First-principles data

formula & symmetry & system & functional & remark & result \\
\hline
near-interface Ge dangling bond (back-bonds to 2 Ge, 1 O) with its Ge replaced by Sb, HfO$_2$ on Ge(001) & - & 0.3 Å from the bottom HfO$_2$/Ge(001) interface (interface 2), on the Ge side & HSE06 & one site in one model & net spin magnetic moment in charge state -1 1 Bohr magnetons; shortest bond length of the Sb atom, to Ge, charge state -1 2.627 Å; partial charge of the antimony atom from intrinsic atomic orbitals, charge state -1 0.36 e; largest Hirshfeld-projected spin on any one atom, an Sb atom, charge state -1 0.67 Bohr magnetons \\
intermediate of the gas-phase ligand exchange Sc(N(CH3)2)3 + Zn(C2H5)2 → Sc(N(CH3)2)2(C2H5) + Zn(N(CH3)2)(C2H5) & - & on the singlet surface, new bonds made with the old ones still present & ωB97M-V//ωB97X-D3(BJ) & not checked against measurements & enthalpy relative to the separated reactants at 298 K -113.1 kJ/mol \\
anatase TiO$_2$ & - & Y$_{\mathrm{Ti}}$-N$_{\mathrm{O}}$, minimum-energy configuration at every charge state & DD-r2SCAN & the supercell may bias an open shell's anisotropy; not checked against measurements & lowest principal elastic dipole moment at charge +1 and E$_F$ = E$_v$ (positive sign: defect expands the lattice) 24.9 eV; intermediate principal component of the defect elastic dipole in charge state +1, Fermi energy at the valence-band maximum, positive for a defect that expands the host 25.9 eV; P$_1$ in the +1 charge state for E$_F$ = E$_v$ (elastic dipole principal values ordered P$_1$ ≥ P$_2$ ≥ P$_3$, positive for dilatation of the crystal) 29.6 eV \\
adsorbate-free α-quartz SiO$_2$(0001) terminated by siloxane bridges & - & etch step (*O)3SiF + HF(g) + HF(g) → (*O)2SiF2 + *OH + HF(g) (HF breaking the Si-O back bond, with a second HF as the proton's relay; once the site has reacted with 1 HF), periodic slab with a lateral area of 1.44 nm² & HSE06-D3(BJ)//r2SCAN+rVV10 with a CCSD(T) cluster correction & not checked against measurements & pre-reaction coadsorption energy of the two molecules (negative values indicate binding) -0.60 eV; overall reaction energy (isolated reactants to isolated products) 0.28 eV; energy change on forming the adsorbed products from the separated reactants 0.00 eV \\
glassy Na$_2$Si$_2$O$_5$ & - & one Ar atom, deepest energy well in a single cell, centered 2.82 Å from the closest atom of the undisturbed matrix, with a closest contact of 2.89 Å between Ar and Na & r2SCAN+rVV10 & not checked against measurements; a learned potential made the glass & incorporation energy relative to the isolated gas species (negative if bound) -0.11 eV; zero-point energy correction to the solution energy 0.02 eV \\
a-InGaZnO (In:Ga:Zn = 2:1:2) & - & O atom (bonded to 2 In and 1 Zn; 3.40 Å from the defect) at an O vacancy with one H 3.5 Å away (charge -1; as H on metal; the missing O was bonded to 1 In, 1 Ga and 1 Zn; the metals nearest to the vacant site are Zn at 1.7 Å, In at 1.9 Å, In at 2.4 Å, Zn at 3.3 Å and In at 3.4 Å) & r2SCAN & not checked against measurements; a learned potential made the glass; it may ionize in a larger cell; metals trap two of the electrons, and in HSE06 such forms are almost never as stable as charge +1; without the cell's charged background, about 0.2 eV higher per unit of positive charge; with the core hole its sign may differ & initial-state ΔBE(O 1s) vs. the O mean in the defect-free film -0.33 eV; O 1s binding energy shift without final-state effects, relative to the same atom in the absence of the defect 0.15 eV \\
a-InGaZnO (In:Ga:Zn = 1:4:1) & - & O atom (bonded to 1 In, 2 Ga and 1 Zn; 2.65 Å from the defect) at interstitial H (charge -1; as a hydroxyl; nearest metals Ga at 2.5 Å, In at 2.7 Å, In at 2.8 Å, In at 3.2 Å and Ga at 3.2 Å) & HSE06 on r2SCAN geometries & such values missed their lab check; a learned potential made the glass; metals trap two of the electrons, and in HSE06 such forms are almost never as stable as charge +1 & nuclear quadrupole coupling constant C_Q of ¹⁷O -3.35 MHz \\
pristine Mo(110) & - & C atom (in C8H20N2Si; bonded to 3 H and C; 3.1 Å above the adsorbate-free surface's top heavy atom; one of 2 alike) of reacted SiH2(NEt2)2 (split into C8H21N2Si (on Mo) and H (on Mo)), coverage 0.65 × 10¹⁴ cm⁻² & r2SCAN ΔSCF on r2SCAN+rVV10 geometries & its lab check passed, but had no case like this; other products may be lower & C 1s binding energy (referenced to the Fermi level, calibrated to one measured line) 284.67 eV \\
amorphous Ga-Zn oxide (Ga:Zn = 2:1) & - & Ga atom (bonded to 4 O; 2.00 Å from the defect) at an O vacancy (charge +2; the missing O was bonded to 2 Ga and 1 Zn; nearest metals Ga at 2.0 Å, Ga at 2.3 Å, Zn at 2.5 Å, Ga at 3.1 Å and Ga at 3.4 Å) & r2SCAN & such values missed their lab check; a learned potential made the glass; includes a lasting rearrangement of the glass & C_Q(⁷¹Ga) 21.3 MHz; electric-field-gradient (EFG) asymmetry η 0.76 \\
CuCl2(001) & - & reaction Cu* + 2 Cl* + 2 PEt3(g) → Cu vacancy + CuCl2(PEt3)2(g) at a top Cu atom (originally bonded to 4 Cl), 1.67 nm² cell & r2SCAN+rVV10 & not checked against measurements; a lower magnetic state may exist & ΔE$_{rxn}$ per atom removed (overall reaction) 0.31 eV \\
supported Sn_4 cluster on 1L SnS$_2$ (1T polytype) & - & minimum-energy configuration found, non-reacted with the surface & rev-vdW-DF2 & the same calculation in r2SCAN+rVV10 missed its lab check; the program warned about an electronic state & E$_b$/n relative to isolated gas-phase atoms (positive = bound) 2.91 eV \\
supported Au_5 cluster on 1L PtSe$_2$ (1T polytype) & - & before reaction with the surface & r2SCAN+rVV10 & this method missed its lab check; the flat form isn't level & heaped or upright form energy, taken relative to the flat-lying form 0.00 eV \\
alpha-TeO$_2$ & - & Ag$_{\mathrm{i}}$ defect & DD-RSH-CAM & a lower state may be missing; less sure for a partly filled d or f shell; a charge may not be stable; the carriers may be the host's own; the host's gap may be too wide; this method missed its lab check & (2+/3+) triple donor level above the valence band 0.13 eV; (2+/3+) triple donor level below the conduction band 4.84 eV \\
HfZrO4 & Pc & W on Hf's site next to Y on Hf's site, polar orthorhombic phase, Hf and Zr in alternate (001) planes, charge 0, spin 1/2, about C1 symmetry, nucleus: Zr with 7 O at 2.02 to 2.27 Å, 3.41 Å from the atom with the most spin & DD-PBE0 on HSE06 geometries & - & Voronoi spin population of the atom 0.008 electrons \\
polar orthorhombic (Pca21) ZrO2 with Sr on 6.25% of the cation sites and Nb on 12.5% of the cation sites & - & stress-free, one quasi-random Zr26Nb4Sr2O64 cell & PBEsol & not checked against measurements & lattice constant a 5.269 Å; b lattice parameter 5.061 Å; cell length c 5.110 Å \\
oxygen-vacancy–nitrogen complex near the interface of an amorphous HfO$_2$ film on amorphous In$_3$GaZn$_2$O$_8$ & - & 6.4 angstroms inside the In$_3$GaZn$_2$O$_8$ (amorphous) from interface 1 & r2SCAN & one site in one model; shallow levels aren't counted; the defect moves or rebonds away from this site; includes a wider rearrangement of the stack; a more oxidized form may be more stable; its depth differs with its charge & q(E$_F$ = E$_{VBM}$), a-In$_3$GaZn$_2$O$_8$ 5 e \\
unpassivated diamond (100) 2×1 with symmetric dimers & - & C atom (in C4H12NSi; bonded to 3 H and N; one of 2 alike) of reacted SiMe3(NMe2) (split into C4H12NSi (on C) and CH3 (on C)), coverage 0.99 × 10¹⁴ cm⁻² & HSE06 ΔSCF on r2SCAN+rVV10 geometries & not checked against measurements; other products may be lower & C 1s binding energy shift vs. C bound to 3 H and N in gas-phase DMATMS -0.21 eV \\
ferroelectric orthorhombic HfO$_2$ & - & Si$_{\mathrm{Hf}}$-N$_{\mathrm{O}}$, charge 0, spin 1/2, on the O site with 3 Hf at a mean 2.10 Å, about C1 symmetry, nucleus: Hf with 6 O at 2.11 to 2.29 Å and 1 N at 2.29 Å, 2.29 Å from the atom with the most spin & PBEsol on HSE06 geometries & this charge is never the stable one; the electron may be partly the host's own; the isotropic part lacks core polarization & isotropic hyperfine coupling constant of ¹⁷⁷Hf -20.1 MHz; ¹⁷⁷Hf anisotropic hyperfine parameter b (A∥ = a + 2b) -0.43 MHz \\
SiO$_2$-covered 4H-SiC(1$\bar{1}$00) & - & Si atom (bonded to 3 O at 1.59 to 1.91 Å and 1 C at 1.87 Å; 2.7 Å from the defect's centre; 0.7 Å into the amorphous SiO2 from the interface) at an O vacancy (charge +2; 0.3 Å into the amorphous SiO2 from the interface) in a stack & HSE06 & one small model of the interface & Si IAO charge (ground state) 1.62 e \\
single Hf adatom at an A step (with a square microfacet) of Ti(0001) & - & - & transition-state theory on RPBE with PBEsol's prefactor & the same calculation in r2SCAN+rVV10 missed its lab check on barriers & hop frequency per pathway along the bottom of the step at 25 °C 29000 s⁻¹; hop frequency per pathway along the bottom of the step at 100 °C 1.1e+06 s⁻¹; hop frequency per pathway along the bottom of the step at 250 °C 6.6e+07 s⁻¹; hop frequency per pathway along the bottom of the step at 400 °C 6.5e+08 s⁻¹ \\
layered hexagonal (held flat) GaN with Sr on 4.17% of the cation sites and Hf on 4.17% of the cation sites & - & stress-free, one quasi-random Ga44Sr2Hf2N48 cell & r2SCAN & not checked against measurements & lattice constant a 3.358 Å; cell length c 4.772 Å \\
tetragonal PbTiO$_3$ & P4mm, no. 99 & Ir$_{\mathrm{Pb}}$ defect & r2SCAN with HSE06 band edges & spin-orbit coupling matters here, and is left out; less sure for a partly filled d or f shell; the host's gap is unsure & (-/0) acceptor level above the valence band 1.28 eV; (-/0) acceptor level below the conduction band 1.78 eV \\
non-crystalline Ga$_2$O$_3$ & - & O atom (bonded to 3 Ga at 1.84 to 1.92 Å), pristine, quenched model 5 & LAK on r2SCAN geometries & such values missed their lab check; a learned potential made the glass & nuclear quadrupole coupling constant C_Q of ¹⁷O 6.12 MHz \\
the gas-phase protolysis RuCp2 + PH3 → Ru(PH2)Cp + CpH & - & - & PBE0-D3(BJ)//ωB97X-D3(BJ) & the same calculation in ωB97M-V missed its lab check on transition metals' reaction enthalpies & enthalpy of reaction at 298 K 244.2 kJ/mol \\